Computed values

Calculations on the TaN(10-11) surface reaction CH3C(CH)CH2* → CH3C(CH)CH* + H* (ε phase, N-terminated slab) with optB88-vdW//rev-vdW-DF2 (remark: the same calculation in rev-vdW-DF2 missed its lab check) yield a reaction barrier measured from the adsorbed reactant of 0.61 eV.
Calculations on the gas-phase reaction Se(tBu)Cl → SeCl + tBu with ωB97M(2)//PBE0-D3(BJ) yield a bond-breaking enthalpy at 298 K of 260.7 kJ/mol.
Calculations on the reaction Ru(EtCp)(NC4H4) → C11H12NRu* + H* (by C-H scission; Ru(EtCp)(NC4H4) = (ethylcyclopentadienyl)(pyrrolyl)ruthenium) on bare Cu(111) (0.88 nm² cell, gas at 10 Pa) with transition-state theory on r²SCAN+rVV10 (remark: this method missed its lab check on sticking probabilities; a lower, reacted state exists; crowded by its periodic images; with estimated vibrations) yield an Arrhenius activation energy E_a with the adsorbed state as initial state, T = 250 °C of 1.38 eV, a log10 of the attempt frequency for reaction from the adsorbed state in s⁻¹ at 250 °C of 13.7, a log10(k/s⁻¹) from the adsorbed state at 250 °C of 0.5, a common logarithm of the rate coefficient for the reverse process (per second) at 250 °C of 0.4 and a log10 of the reaction probability per surface collision at 250 °C of -3.0.
With RPBE-D3//r²SCAN+rVV10, we obtain for NH3 adsorbed on bare wurtzite-phase ZnO(10-10) (coverage 0.75 per nm², intact) an E_slab+ads − E_slab − E_ads,free of -1.39 eV.
With DFT-r2SCAN, we obtain for substitutional N at the O site in a-InGaZnO with In:Ga:Zn = 2:3:1 (at an O site originally bonded to Ga at 1.91 Å, Zn at 1.95 Å, Zn at 1.98 Å, In at 2.20 Å) (remark: a learned potential made the glass; not checked against measurements, and a related check on crystals missed; the RPA puts such levels lower in energy; one site in one model; includes a lasting rearrangement of the glass) a (1+/1−) transition level below the conduction band of 0.88 eV.
With B2GP-PLYP-D3(BJ)//ωB97X-D3(BJ), we obtain for electron-impact ion-pair formation from gas-phase CFI2 giving CI2⁺ and F⁻ (remark: not checked against measurements) a thermochemical reaction threshold ΔE(0 K) of 8.93 eV.
With RPBE on rescaled r²SCAN geometries (VASP), we obtain for interstitial H at the intrinsic stacking fault on (111) in Ag in Fm-3m (remark: not checked against measurements) a ΔE_seg, most favourable site in the fault, negative values favouring segregation of -0.010 eV.
With optB88-vdW//r²SCAN+rVV10, we obtain for the reaction Ru(tmm)(CO)3 → Ru(tmm)(CO)2* + CO* (Ru(tmm)(CO)3 = tricarbonyl(trimethylenemethane)ruthenium) at a full inhibitor layer of (dimethylamino)trimethylsilane (bound by SiMe3(NMe2) → SiC5H14N* + ½ H2; 1.9 per nm²) on clean (0001) facet of Ru (1.57 nm² cell) (remark: not checked against measurements; the inhibitors move aside, over an unknown barrier; the top may be a constrained point on the way into the layer) a ΔE‡ relative to the separated reactants of 0.58 eV and a transition-state energy difference between the inhibited and uninhibited surfaces (inhibited − uninhibited, each at its best site) of 3.73 eV.
Calculations on the aqueous cleavage of the Si-O bond of Si(OH)3-OTi(OH)3 (a cluster model of a silicate of Ti) by water (3 further explicit waters, in pure water, associative path) with r²SCAN-D4/SMD//B3LYP-D4 (remark: this method missed its lab check; includes the metal's uptake of water; the metal may hold too few waters; forms with a further bridge, which can be much lower, were left out) yield a G(reactant complex) − G(separated reactants) at 25 °C of -7.5 kJ/mol, a Gibbs free energy change for forming the intermediate adduct from the separated reactants at 25 °C of 53.8 kJ/mol and a G_rel of the product complex (25 °C, reference: infinitely separated reactants) of 13.4 kJ/mol.
Calculations on the process MnH(CO)2(g) + e⁻ → Mn(CO)2(g) + H⁺(g) + 2e⁻ with CCSD(T)//ωB97X-D3(BJ) (remark: not checked against measurements; a ground state's spin is unsure; spin-contaminated) yield a thermochemical reaction threshold ΔE(0 K) of 16.10 eV.
With DFT-r2SCAN, we obtain for CaPd2P2 in I4/mmm, No. 139 (remark: not checked against measurements) a PDOS_P-s(E_F)/ΣPDOS(E_F) of 4 %, a PDOS_P-p(E_F)/ΣPDOS(E_F) of 41 % and a P d-orbital share of the PDOS at E_F of 1 %.
With DFT-r2SCAN, we obtain for an O atom (bonded to 3 In and 1 Ga; to 3 In without the defect; 3.94 Å from the defect) at interstitial H (charge -1; as a hydroxyl; nearest metals Zn at 2.5 Å, In at 2.7 Å, In at 2.9 Å, Zn at 3.0 Å and In at 3.4 Å) in amorphous InGaZnO4 of low density (5.24 g/cm³) (remark: such values missed their lab check; a learned potential made the glass; the structure isn't a minimum in HSE06; it may ionize in a larger cell; metals trap two of the electrons, and in HSE06 such forms are almost never as stable as charge +1) a ¹⁷O C_Q of 1.93 MHz and an EFG asymmetry parameter η of 0.63.